| Formula | Case | Theory | Remark | Total EI cross section (100 eV) [Å²] | Total EI cross section (200 eV) [Å²] | Total EI cross section (500 eV) [Å²] | Total EI cross section (1000 eV) [Å²] |
|---|---|---|---|---|---|---|---|
| gaseous As(O)H2 | name: dihydridooxoarsenic | binary-encounter-Bethe (BEB) theory on Hartree-Fock orbitals with an ωB97M-V threshold | not checked against measurements; its ionization threshold is unsure | 5.28 | 4.19 | 2.46 | 1.49 |
| gaseous ICN | name: cyanogen iodide | binary-encounter-Bethe (BEB) theory on Hartree-Fock orbitals with an ωB97M-V threshold | not checked against measurements | 7.23 | 5.60 | 3.23 | 1.94 |
| gaseous TMCTS | name: 2,4,6,8-tetramethylcyclotetrasiloxane | binary-encounter-Bethe (BEB) theory on Hartree-Fock orbitals with an ωB97M-V threshold | not checked against measurements | 27.0 | 21.9 | 13.0 | 7.91 |
| gaseous ZrCl3(NSi2H6) | name: trichloro(disilylamido)zirconium | binary-encounter-Bethe (BEB) theory on Hartree-Fock orbitals with an ωB97M-V threshold | not checked against measurements; Hartree-Fock's electronic state may differ from DFT's | 20.9 | 16.2 | 9.35 | 5.62 |
| gaseous GeF3 | name: trifluorogermyl radical | binary-encounter-Bethe (BEB) theory on Hartree-Fock orbitals with an ωB97M-V threshold | not checked against measurements | 5.22 | 4.80 | 3.18 | 2.02 |
| gaseous Al(OMe)3 | name: trimethoxoaluminium | binary-encounter-Bethe (BEB) theory on Hartree-Fock orbitals with an ωB97M-V threshold | not checked against measurements | 15.2 | 12.5 | 7.56 | 4.63 |
| gaseous MoCl5(OH) | name: pentachloro(hydroxo)molybdenum | binary-encounter-Bethe (BEB) theory on Hartree-Fock orbitals with an ωB97M-V threshold | not checked against measurements; Hartree-Fock's electronic state may differ from DFT's | 19.6 | 15.6 | 9.15 | 5.55 |
| gaseous TiCl4(AsH3) | name: (arsine)tetrachlorotitanium | binary-encounter-Bethe (BEB) theory on Hartree-Fock orbitals with an ωB97M-V threshold | not checked against measurements; Hartree-Fock's electronic state may differ from DFT's | 18.8 | 14.6 | 8.39 | 5.05 |
| gaseous Cd(OH)2 | name: dihydroxocadmium | binary-encounter-Bethe (BEB) theory on Hartree-Fock orbitals with an ωB97M-V threshold | not checked against measurements | 7.99 | 6.99 | 4.48 | 2.82 |
| gaseous SnEtCl3 | name: trichloro(ethyl)tin | binary-encounter-Bethe (BEB) theory on Hartree-Fock orbitals with an ωB97M-V threshold | not checked against measurements | 16.7 | 13.0 | 7.44 | 4.47 |
| gaseous C2HF3 | name: trifluoroethylene | binary-encounter-Bethe (BEB) theory on Hartree-Fock orbitals with an ωB97M-V threshold | not checked against measurements | 6.18 | 5.65 | 3.72 | 2.37 |
| gaseous AlCl2(OCH2CF3) | name: dichloro(2,2,2-trifluoroethoxo)aluminium | binary-encounter-Bethe (BEB) theory on Hartree-Fock orbitals with an ωB97M-V threshold | not checked against measurements | 15.2 | 12.8 | 7.89 | 4.89 |
| gaseous AlF2I | name: difluoroiodoaluminium | binary-encounter-Bethe (BEB) theory on Hartree-Fock orbitals with an ωB97M-V threshold | not checked against measurements | 8.34 | 6.71 | 4.03 | 2.47 |
| gaseous SiCl2(NH2)2 | name: diaminodichlorosilane | binary-encounter-Bethe (BEB) theory on Hartree-Fock orbitals with an ωB97M-V threshold | not checked against measurements | 13.2 | 10.4 | 6.05 | 3.65 |
| gaseous MoF2Cl4 | name: tetrachlorodifluoromolybdenum | binary-encounter-Bethe (BEB) theory on Hartree-Fock orbitals with an ωB97M-V threshold | not checked against measurements; Hartree-Fock's electronic state may differ from DFT's | 16.3 | 13.4 | 8.09 | 4.97 |
| gaseous P(CF3)2 | name: bis(trifluoromethyl)phosphorus | binary-encounter-Bethe (BEB) theory on Hartree-Fock orbitals with an ωB97M-V threshold | not checked against measurements | 10.7 | 9.81 | 6.50 | 4.15 |
| gaseous IF4 | name: iodine tetrafluoride | binary-encounter-Bethe (BEB) theory on Hartree-Fock orbitals with an ωB97M-V threshold | not checked against measurements | 7.13 | 6.58 | 4.36 | 2.78 |
| gaseous SbFCl2 | name: dichlorofluoroantimony | binary-encounter-Bethe (BEB) theory on Hartree-Fock orbitals with an ωB97M-V threshold | not checked against measurements | 10.1 | 8.01 | 4.71 | 2.85 |
| gaseous SnCl3(OCH2CF3) | name: trichloro(2,2,2-trifluoroethoxo)tin | binary-encounter-Bethe (BEB) theory on Hartree-Fock orbitals with an ωB97M-V threshold | not checked against measurements | 18.7 | 15.6 | 9.51 | 5.87 |
| gaseous ZrCl3(OiPr) | name: trichloro(isopropoxo)zirconium | binary-encounter-Bethe (BEB) theory on Hartree-Fock orbitals with an ωB97M-V threshold | not checked against measurements; Hartree-Fock's electronic state may differ from DFT's | 21.3 | 16.9 | 9.95 | 6.03 |
| gaseous SiHMe(OEt)2 | name: diethoxy(methyl)silane (DEMS) | binary-encounter-Bethe (BEB) theory on Hartree-Fock orbitals with an ωB97M-V threshold | not checked against measurements | 18.9 | 15.3 | 9.09 | 5.54 |
| gaseous SiF(NCO) | name: fluoro(isocyanato)silicon | binary-encounter-Bethe (BEB) theory on Hartree-Fock orbitals with an ωB97M-V threshold | not checked against measurements | 7.49 | 6.36 | 3.95 | 2.45 |
| gaseous PtCl2(CO)2 | name: dicarbonyldichloroplatinum | binary-encounter-Bethe (BEB) theory on Hartree-Fock orbitals with an ωB97M-V threshold | not checked against measurements; Hartree-Fock's electronic state may differ from DFT's | 15.6 | 12.9 | 7.79 | 4.79 |
| gaseous LaCl3(NCMe) | name: (acetonitrile)trichlorolanthanum | binary-encounter-Bethe (BEB) theory on Hartree-Fock orbitals with an ωB97M-V threshold | not checked against measurements; Hartree-Fock's electronic state may differ from DFT's | 19.8 | 15.4 | 8.89 | 5.35 |